DFT results

amorphous SiO$_2$ with a free OH density of 1.4 nm⁻², etch step (*O)2SiF2 + HF(g) + HF(g) → (*O)SiF3 + *OH + HF(g) (HF breaking the Si-O back bond, with a second HF as the proton's relay; once the site has reacted with 1 HF), central Si with r(Si–F) = 1.58, 1.58 Å and r(Si–O) = 1.59, 1.60 Å before reaction, scissile bond 1.60 Å, A$_{cell}$ = 1.45 nm² by HSE06-D3(BJ)//r²SCAN+rVV10 with a ωB97M-V cluster correction (remark: not checked against measurements; a lower adsorbed state, with the proton already passed, may exist; one patch of a glass that a learned potential made; one site of one small amorphous model; the surface is metastable, as it has a lower form) -> co-adsorption energy of both molecules before reaction (negative if bound) -0.83 eV